Calculated properties

monoclinic SrBaNa<sub>2</sub>B<sub>2</sub>O<sub>6</sub> (space group Cm) was studied in DFT-HSE06 (remark: doubtful: it includes the strain energy of another functional's geometry), where its energy of mixing from NaBaBO3 and NaSrBO3 in the C2/m structure equals 4.660 meV/atom.